First-principles data

Formula	System	Functional	Remark	¹¹⁵In quadrupole coupling C_Q (eQV_zz/h) [MHz]	EFG tensor asymmetry
amorphous In-Zn oxide (In:Zn = 5:1)	In atom (with a share of the trapped electrons; neighbours O at 2.14, 2.18, 2.23, 2.32 and 2.45 Å; nearest metal In at 3.03 Å; 2.69 Å from the defect) at interstitial H (charge -1; as a hydroxyl; nearest metals In at 2.6 Å, In at 2.7 Å, In at 2.7 Å, In at 3.0 Å and In at 3.1 Å)	r2SCAN meta-GGA	such values missed their lab check, which had only other elements; a learned potential made the glass; it may ionize in a larger cell; metals trap two of the electrons, and in HSE06 such forms are almost never as stable as charge +1; includes a lasting rearrangement of the glass	-182	0.70